- amorphous-phase InGaZnO4, O atom (neighbours Zn at 1.87 Å (which has 4 O), Zn at 1.92 Å (4 O), Zn at 1.94 Å (4 O), Zn at 2.14 Å (5 O); 2.47 Å from the defect) at interstitial H (charge -1; as H on metal; nearest metals Zn at 1.7 Å, Zn at 1.7 Å, Zn at 2.6 Å, Zn at 2.8 Å and Zn at 3.3 Å): HSE06 on r2SCAN geometries (remark: such values missed their lab check; a learned potential made the glass; usually not the lowest form at this charge; includes a lasting rearrangement of the glass) C_Q(¹⁷O) 2.94 MHz, EFG asymmetry parameter η 0.23